crystal & symmetry & functional & result \\
\hline
orthorhombic AuMgO$_2$ & #65 & r2SCAN meta-GGA & density 8.783 g/cm³; lattice constant a 5.635 Å; lattice constant c 3.031 Å \\
trigonal RuAgCsBr$_6$ & #149 & DFT (PBEsol) & density 4.226 g/cm³; mean distance to the nearest neighbour 2.623 Å; lattice constant a 6.836 Å; lattice constant c 7.975 Å; mean distance from Br to its nearest neighbour 2.469 Å \\
tetragonal InMg$_2$CaO & #123 & r2SCAN meta-GGA & density 3.928 g/cm³; mean distance to the nearest neighbour 2.423 Å; lattice constant a 4.408 Å; lattice constant c 4.775 Å; mean distance from Ca to its 2 nearest neighbours 2.387 Å; mean distance from Mg to its 2 nearest neighbours 2.204 Å \\
BaCaSr$_{2}$Zn$_{2}$Bi$_{4}$ & Cm & HSE06 hybrid DFT & density 6.409 g/cm³; mean distance to the nearest neighbour 3.047 Å; lattice constant a 17.81 Å; lattice constant b 4.782 Å; lattice constant c 8.044 Å; β of the conventional cell 93.35 ° \\
LaBi2Sn3O6Br3 & Cm & HSE06 hybrid DFT & density 6.833 g/cm³; mean distance to the nearest neighbour 2.451 Å; lattice constant a 12.95 Å; lattice constant b 5.586 Å; lattice constant c 10.56 Å; β of the conventional cell 127.4 ° \\
tetragonal NiFeY$_{10}$Te$_8$ & #83 & r2SCAN meta-GGA & density 5.875 g/cm³; mean distance to the nearest neighbour 2.838 Å; lattice constant a 9.677 Å; lattice constant c 6.110 Å; mean distance from Ni to its 4 nearest neighbours 2.640 Å; mean distance from Fe to its 4 nearest neighbours 2.529 Å \\
Te4Bi3AsCl4 & Cm & HSE06+D3 & density 5.790 g/cm³; mean distance to the nearest neighbour 2.836 Å; lattice constant a 26.81 Å; lattice constant b 4.144 Å; lattice constant c 7.247 Å; β of the conventional cell 105.3 ° \\
monoclinic Hg$_3$SSe$_2$ & #9 & r2SCAN meta-GGA & density 7.699 g/cm³; mean distance to the nearest neighbour 2.608 Å; lattice constant a 7.476 Å; lattice constant b 12.96 Å; lattice constant c 7.474 Å; β of the conventional cell 109.4 ° \\
monoclinic SnHfCd$_2$O$_6$ & #14 & r2SCAN meta-GGA & density 8.349 g/cm³; mean distance to the nearest neighbour 2.108 Å; lattice constant a 5.494 Å; lattice constant b 5.637 Å; lattice constant c 9.653 Å; β of the conventional cell 124.7 ° \\
Pd4Fe3Pt5Co4Ni4 & I4mm & DFT (PBEsol) & density 13.36 g/cm³; mean distance to the nearest neighbour 2.568 Å; lattice constant a 3.714 Å; lattice constant c 36.73 Å; mean distance from Fe to its 8 nearest neighbours 2.557 Å; mean distance from Pt to its 8 nearest neighbours 2.582 Å \\
tetragonal ordered Nb$_5$Mo$_{0.5}$W$_{0.5}$Sn$_2$ & #121 & r2SCAN meta-GGA & density 9.585 g/cm³; mean distance to the nearest neighbour 2.693 Å; lattice constant a 7.426 Å; lattice constant c 10.58 Å; mean distance from Mo to its 14 nearest neighbours 3.054 Å; mean distance from W to its 14 nearest neighbours 3.050 Å \\
orthorhombic PbBiRu & #43 & r2SCAN meta-GGA & density 11.73 g/cm³; mean distance to the nearest neighbour 2.709 Å; lattice constant a 13.04 Å; lattice constant b 13.47 Å; lattice constant c 6.666 Å; mean distance from Bi to its 6 nearest neighbours 3.028 Å \\
tetragonal Cu$_{11}$ZnCa$_2$Ge$_4$ & #139 & r2SCAN meta-GGA & density 7.056 g/cm³; mean distance to the nearest neighbour 2.518 Å; lattice constant a 5.825 Å; lattice constant c 15.74 Å; mean distance from Cu to its 6 nearest neighbours 2.476 Å; mean distance from Zn to its 6 nearest neighbours 2.525 Å \\
orthorhombic Sn$_2$CdPbS$_4$ & #74 & DFT (PBEsol) & density 6.120 g/cm³; mean distance to the nearest neighbour 2.822 Å; lattice constant a 8.054 Å; lattice constant b 8.087 Å; lattice constant c 11.42 Å; mean distance from S to its 6 nearest neighbours 2.855 Å \\
monoclinic Ga$_2$Te$_2$Se & #9 & HSE06 hybrid DFT & density 5.229 g/cm³; mean distance to the nearest neighbour 2.476 Å; lattice constant a 7.073 Å; lattice constant b 12.48 Å; lattice constant c 7.188 Å; β of the conventional cell 108.5 ° \\
monoclinic PbSr$_2$B$_3$P$_3$O$_{15}$ & #5 & HSE06 hybrid DFT & density 4.396 g/cm³; mean distance to the nearest neighbour 1.611 Å; lattice constant a 11.95 Å; lattice constant b 6.898 Å; lattice constant c 6.854 Å; β of the conventional cell 90.02 ° \\
monoclinic Zn$_4$Cd$_2$Mg$_6$Te$_9$S$_3$ & #6 & DFT (PBEsol) & density 4.484 g/cm³; mean distance to the nearest neighbour 2.580 Å; lattice constant a 7.476 Å; lattice constant b 4.336 Å; lattice constant c 21.58 Å; β of the conventional cell 96.48 ° \\
triclinic ordered V$_2$Al$_{0.5}$Ga$_{2.5}$ & #1 & r2SCAN meta-GGA & density 6.738 g/cm³; mean distance to the nearest neighbour 2.601 Å; lattice constant a 4.862 Å; lattice constant b 4.923 Å; lattice constant c 6.790 Å; mean distance from Al to its 12 nearest neighbours 2.757 Å \\
triclinic Ag$_6$Ni$_5$Co$_3$Ru$_2$ & #1 & DFT (PBEsol) & density 10.40 g/cm³; mean distance to the nearest neighbour 2.483 Å; lattice constant a 4.839 Å; lattice constant b 5.244 Å; lattice constant c 8.933 Å; mean distance from Co to its 12 nearest neighbours 2.550 Å \\
monoclinic RuFe$_5$Ti$_3$SiGe$_2$ & #8 & HSE06 hybrid DFT & density 8.138 g/cm³; mean distance to the nearest neighbour 2.441 Å; lattice constant a 13.46 Å; lattice constant b 4.063 Å; lattice constant c 5.753 Å; β of the conventional cell 115.2 ° \\
monoclinic Sr$_6$Te$_2$SeI$_6$ & #12 & HSE06+D3 & density 4.295 g/cm³; mean distance to the nearest neighbour 3.248 Å; lattice constant a 8.141 Å; lattice constant b 14.10 Å; lattice constant c 11.26 Å; β of the conventional cell 104.0 ° \\
orthorhombic WCs$_2$OBr$_3$Cl$_2$ & #42 & r2SCAN meta-GGA & density 4.393 g/cm³; mean distance to the nearest neighbour 2.604 Å; lattice constant a 10.27 Å; lattice constant b 10.55 Å; lattice constant c 10.83 Å; mean distance from Br to its nearest neighbour 2.619 Å \\
monoclinic Mo$_3$TaHf$_4$Ge$_4$ & #6 & r2SCAN meta-GGA & density 11.81 g/cm³; mean distance to the nearest neighbour 2.635 Å; lattice constant a 6.980 Å; lattice constant b 3.547 Å; lattice constant c 8.369 Å; β of the conventional cell 90.25 ° \\
orthorhombic NiCu$_4$Rh$_3$ & #65 & DFT (PBEsol) & density 10.56 g/cm³; mean distance to the nearest neighbour 2.562 Å; lattice constant a 7.301 Å; lattice constant b 7.360 Å; lattice constant c 3.637 Å; mean distance from Ni to its 12 nearest neighbours 2.571 Å \\